Within MACE-MPA-0 (machine-learned potential), cubic Rh21B6Sn2 (space group Fm-3m) is found to have a ΔH_f of -0.27 eV atom⁻¹. Fe4CoBi4 (space group I4/m) was studied in SOGGA (remark: doubtful: it includes the strain energy of another functional's geometry), where its ΔH_f equals 0.22 eV atom⁻¹. Within r²SCAN+D3(BJ), monoclinic TaSn2S2Se4 (space group C2/m) is found to have a ΔH_f of -0.61 eV atom⁻¹. Within r²SCAN, tetragonal La2Ni4InSi3 (space group P-4m2) is found to have a ΔH_f of -0.67 eV atom⁻¹. Within HSE, ScPd2 (space group Fd-3m) is found to have a ΔH_f of -0.80 eV atom⁻¹. orthorhombic BaCaMg2Bi4 (space group Imma) was studied in vdW-DF2 (remark: doubtful: it includes the strain energy of another functional's geometry), where its ΔH_f equals -0.56 eV atom⁻¹. Within r²SCAN+D3(BJ), triclinic C12H4F4Br2O2 (space group P-1) is found to have a ΔH_f of -0.44 eV atom⁻¹. orthorhombic Sn2Ge3Te5 (space group Immm) was studied in PET-OMAD-S (machine-learned potential), where its ΔH_f equals -0.17 eV atom⁻¹. orthorhombic InSb2Al2P5 (space group C2221) was studied in SevenNet-0 (machine-learned potential), where its ΔH_f equals -0.20 eV atom⁻¹. trigonal Ti3S2Te4 (space group P3m1) was studied in SevenNet-l3i5 (machine-learned potential) (remark: doubtful: it includes the strain energy of another functional's geometry), where its ΔH_f equals -0.92 eV atom⁻¹. Within GGA-PBEsol, Sr2Co3O3S2 (space group Pbam) (remark: not the ground state) is found to have a ΔH_f of -1.37 eV atom⁻¹. Within SCAN, rhombohedral La2FeNiO6 (space group R-3) (remark: doubtful: it includes the strain energy of another functional's geometry) is found to have a ΔH_f of -2.74 eV atom⁻¹. tetragonal WAu7 (space group I4/mmm) was studied in PET-OMat-S (machine-learned potential), where its ΔH_f equals 0.25 eV atom⁻¹. CrCd3Te4 (space group P-43m) was studied in MACE-MPA-0 (machine-learned potential), where its ΔH_f equals -0.29 eV atom⁻¹. orthorhombic BaSn (space group Cmcm) was studied in mBEEF, where its ΔH_f equals -0.81 eV atom⁻¹. monoclinic Ag4NiPtSe4 (space group Cm) was studied in SevenNet-l3i5 (machine-learned potential), where its ΔH_f equals -0.13 eV atom⁻¹. rhombohedral LaGaO3 was studied in SevenNet-l3i5 (machine-learned potential), where its ΔH_f equals -2.68 eV atom⁻¹. Within GGA-PBEsol, Zr5In2Sn (space group I4/mmm) is found to have a ΔH_f of -0.42 eV atom⁻¹. Within GGA-PBEsol, CsRbK4Br6 (space group C2/m) is found to have a ΔH_f of -1.85 eV atom⁻¹. Within GGA-PBEsol, orthorhombic Zr3NbCN3 (space group Amm2) is found to have a ΔH_f of -1.54 eV atom⁻¹. Within RPA@r²SCAN, cubic TeSe (space group Fm-3m) (remark: doubtful: it includes the strain energy of another functional's geometry) is found to have a ΔH_f of 0.18 eV atom⁻¹. Within DFT-LDA, monoclinic SiGeS4 (space group C2) (remark: doubtful: it includes the strain energy of another functional's geometry) is found to have a ΔH_f of -0.56 eV atom⁻¹. cubic NiZnC6N6 (space group Fm-3m) was studied in MACE-MPA-0 (machine-learned potential), where its ΔH_f equals 0.37 eV atom⁻¹. monoclinic RhCo5 (space group C2/m) was studied in r²SCAN (remark: doubtful: it includes the strain energy of another functional's geometry), where its ΔH_f equals 0.01 eV atom⁻¹. trigonal In2Bi2Se5 (space group P-3m1) was studied in r²SCAN (remark: doubtful: it includes the strain energy of another functional's geometry), where its ΔH_f equals -0.48 eV atom⁻¹. Within DFT-LDA, U2RhC2 (space group I4/mmm) is found to have a ΔH_f of -0.21 eV atom⁻¹. Within SCAN, SnHgS2 (space group P3m1) is found to have a ΔH_f of -0.32 eV atom⁻¹. Within vdW-DF3-opt1, monoclinic Pd2AlSn (space group P21/c) (remark: doubtful: it includes the strain energy of another functional's geometry) is found to have a ΔH_f of -0.66 eV atom⁻¹. Ag3LaZr2 (space group P4/mmm) was studied in SevenNet-l3i5 (machine-learned potential), where its ΔH_f equals -0.06 eV atom⁻¹. Mn2IrCo2PdGa2 (space group P-4m2) was studied in BEEF-vdW (remark: doubtful: it includes the strain energy of another functional's geometry), where its ΔH_f equals -0.31 eV atom⁻¹. Within r²SCAN, cubic Zn3SnO (space group Pm-3m) is found to have a ΔH_f of -0.15 eV atom⁻¹. Within DFT-LDA, hexagonal Na2AgAuSe2 (space group P-6m2) is found to have a ΔH_f of -0.54 eV atom⁻¹.